{"formula": "HoN", "sg": "Fm-3m, cubic", "xc": "r2SCAN", "average volume of holmium atoms by Bader partitioning [Å^3]": 13.5, "average volume of nitrogen atoms by Bader partitioning [Å^3]": 15.1}
{"formula": "CaZnAsCl", "sg": "R-3m, rhombohedral", "xc": "r²SCAN+rVV10", "effective hole mass parallel to the ab plane [mₑ]": 0.48}
{"formula": "Ga(SO4)F", "sg": "C2/c, monoclinic", "xc": "r²SCAN shifted to the HSE06 gap", "real part of the refractive index at 589 nm with the electric field 53° off the a axis": 1.63, "n (E ∥ b, λ = 589 nm)": 1.64, "n at 589 nm along the indicatrix axis 23° from the crystallographic c axis": 1.64}
{"formula": "Yb2InGe2", "sg": "P4/mbm", "xc": "r2SCAN", "colour parameter L*": 76, "a* value": -1, "CIELAB yellow-blue coordinate b*": -2, "C*": 2}
{"formula": "C10H4F2", "sg": "P2_1/c, monoclinic", "xc": "r²SCAN+rVV10", "effective mass m_n* for electrons 28° away from [101] [mₑ]": 1.1, "electron effective mass along a direction 36° from [100] [mₑ]": 3.3, "effective mass of electrons along the crystallographic b axis [mₑ]": 3.7}
{"formula": "Rb2Cu3Br8", "sg": "P-1, triclinic", "xc": "r²SCAN+rVV10", "shortest Cu–Br bond length [Å]": 2.39, "shortest Rb–Br bond length [Å]": 3.37}
{"formula": "Na(ClO2)F2", "sg": "Cmcm, orthorhombic", "xc": "r2SCAN", "electron density-of-states effective mass [mₑ]": 13, "CB effective density of states at room temperature [per cm³]": 1.1e+21, "ΔE to next CB [eV]": 0.00, "effective mass (holes) [mₑ]": 2.8, "hole DOS mass m_dh [mₑ]": 12, "effective density of states for holes at room temperature [per cm³]": 9.9e+20}
{"formula": "Pd3Al2", "sg": "P6_3/mmc, hexagonal", "xc": "r2SCAN", "shortest Pd–Al bond length [Å]": 2.52}